Computed values

With MGGAC, we obtain for Be2 S5 Sn1 Zn2 (Imm2) a harmonic mean of the directional hole effective masses of 0.634 m0.

Calculations on Nb1 O4 Sc1 (C2/m) with PBEsol (remark: doubtful) yield a harmonic mean of the directional hole effective masses of 5.742 m0.

With rMS-RPBEl, we obtain for AlSnSe3 (P-31m) (remark: doubtful) a harmonic mean of the directional hole effective masses of 1.114 m0.

With PBEsol, we obtain for Ga1 O4 Ta1 (I4_1md) a harmonic mean of the directional hole effective masses of 1.949 m0, a G_H of 100.5 GPa, a modulus of elasticity (Hill average) of 261.9 GPa, a second-order elastic constant C11 of 431.8 GPa and a second-order elastic constant C12 of 48.31 GPa.

With rev-vdW-DF2, we obtain for Ba1 Br4 I4 Sr3 (Pm) a harmonic mean of the directional hole effective masses of 0.869 m0.

With HSE06, we obtain for Cu2 Ni1 O4 Zr1 (P2/m) (remark: doubtful) a harmonic mean of the directional hole effective masses of 1.149 m0.

With mBEEF, we obtain for Cs1 K1 Li2 Se2 (P4mm) a harmonic mean of the directional hole effective masses of 1.063 m0.

Calculations on Ag2 Ga2 Ge1 O6 (C2/m) with PBEsol yield a harmonic mean of the directional hole effective masses of 1.827 m0, a G_H of 37.38 GPa, a modulus of elasticity (Hill average) of 101.7 GPa, a highest Gamma-point phonon wavenumber of the calculated cell of 651.0 1/cm, a Poisson's ratio (Hill) of 0.360 and an aggregate compressional wave velocity V_P of 5.229 km/s.

Calculations on Cd3 Se1 Te4 Zn2 (R3m) with TASK yield a harmonic mean of the directional hole effective masses of 0.314 m0.

With r2SCAN, we obtain for YGaCO (R-3m) a harmonic mean of the directional hole effective masses of 0.292 m0.

With r2SCAN, we obtain for Cd1 Se2 Te3 Zn4 (R3m) a harmonic mean of the directional hole effective masses of 0.302 m0.

With HISS, we obtain for Ga2Al2As2PSb (P2) a harmonic mean of the directional hole effective masses of 0.223 m0, a G_H of 47.85 GPa, a modulus of elasticity (Hill average) of 119.0 GPa, a highest Gamma-point phonon wavenumber of the calculated cell of 406.1 1/cm, a mixing energy relative to Ga2Al2As3Sb and Ga2Al2P3Sb in the Cmm2 structure of 3.040 meV atom⁻¹ and a Poisson's ratio (Hill) of 0.243.

Calculations on K2 La1 Te4 Y1 (P2/m) with r2SCAN yield a harmonic mean of the directional hole effective masses of 0.446 m0 and a highest Gamma-point phonon wavenumber of the calculated cell of 166.8 1/cm.

With r2SCAN, we obtain for Ag1 Hg1 Li1 S4 Si1 (I-4) a harmonic mean of the directional hole effective masses of 1.330 m0.

With LDA, we obtain for RbKAlF5 (Pmmm) (remark: doubtful) a harmonic mean of the directional hole effective masses of 3.677 m0.

With r2SCAN, we obtain for Cu1 K1 S1 (Cmcm) (remark: doubtful) a harmonic mean of the directional hole effective masses of 0.996 m0.